DFT results

- scandium indium sulfide (Sc2InS4) (space group Fd-3m): r2SCAN, from the optical spectrum Drude plasma frequency 2.53 eV
- Ba5Pd6 (space group Cmmm): r2SCAN, from the optical spectrum Drude plasma frequency 1.72 eV
- copper hydride (Cu2H) (space group P-3m1): r2SCAN, from the optical spectrum Drude plasma frequency 6.90 eV
- BaMg2Cd4 intermetallic (space group Pnma): r2SCAN, from the optical spectrum Drude plasma frequency 2.86 eV